First-principles data

According to r²SCAN, tetragonal RbCrF3 perovskite has a ρ of 4.23 g cm⁻³, a formation energy with respect to competing phases of 47 meV/atom and an E_coh per atom of 4.26 eV atom⁻¹.
According to HSE06, triclinic K35F39 [P-1] has a theoretical E_gap of 3.1 eV.
According to r2SCAN+U, tetragonal BeCrO4 [I-4] has a net magnetization of 0.0 Bohr magnetons per atom.
According to PBEsol, orthorhombic Fe3SnSb2 [Cmmm] has a ρ of 8.68 g cm⁻³ and an electronic DOS g(EF) of 0.61 per eV per atom.
At the r²SCAN level, LiPrO2 [I4/mcm] shows a ρ of 6.28 g cm⁻³.
At the r2SCAN+rVV10 level, tetragonal KSr2GdTe4 [I4/mmm] shows a ρ of 5.12 g cm⁻³, a formation energy with respect to competing phases of 62 meV/atom and an E_coh per atom of 4.17 eV atom⁻¹.
At the r²SCAN level, trigonal KNiIO6 [P312] shows a formation energy of -0.9 eV atom⁻¹.
According to r²SCAN, monoclinic K3NiS3 [C2/m] has a formation energy of -1.0 eV atom⁻¹.
At the PBE level, orthorhombic TaNi3 [Pmmn] shows a ρ of 11.98 g cm⁻³, a formation energy with respect to competing phases of -106 meV/atom, an E_coh per atom of 5.97 eV atom⁻¹ and an electronic DOS g(EF) of 0.64 per eV per atom.
At the r²SCAN level, KLuGeS4 [P21] shows a net magnetization of 0.0 Bohr magnetons per atom.
At the r²SCAN level, Hf2Fe [Fd-3m] shows a maximum local magnetic moment of 2.15 Bohr magnetons, a saturation magnetic polarisation Js of 0.00 T, a spin polarization ratio at the Fermi energy (absolute value) of 0.0 % and an energy gain of the FM state over the most stable alternative spin configuration of -7 meV per magnetic atom.
According to HSE06, monoclinic Na2CdO2 [C2] has a theoretical E_gap of 2.2 eV.